Calculated properties

| Compound | Case | Theory | Remark | Passivation reaction energy (negative if exothermic) exchanging atoms with N2 molecules and Si (Fermi level at mid-gap of Si) [eV] |
|---|---|---|---|---|
| Si(110)/SiO2 interface | Si dangling bond (backed by three Si, a centre of the Pb family) with N in place of the Si near the interface, at a depth of 0.8 Å in the Si from interface 2 | HSE06 | one site in one model; not checked against measurements | -1.46 |